Simulation summary

[DFT-r2SCAN] monoclinic Li₂PbGeS₃Se (Cm, monoclinic), biaxially strained by -1% in the (010) plane: largest Li–ligand distance in the first coordination shell = 2.580 angstrom, εzz (z normal to the (010) plane) = 0.733 %
[DFT-r2SCAN] orthorhombic Li₂SiS₃ (Cmc2₁, orthorhombic), pressure: 4 GPa: largest Li–ligand distance in the first coordination shell = 2.409 angstrom, ΔV/V0 = -8.049 %
[DFT-HSE06] orthorhombic lithium magnesium bromide (Li₂MgBr₄) (Cmmm, orthorhombic): largest Li–ligand distance in the first coordination shell = 2.764 angstrom
[DFT-r2SCAN] Li2AlGaI8 (C2), -1.5% uniaxial strain along [001]: largest Li–ligand distance in the first coordination shell = 2.789 angstrom, strain averaged over the two transverse directions = 0.367 %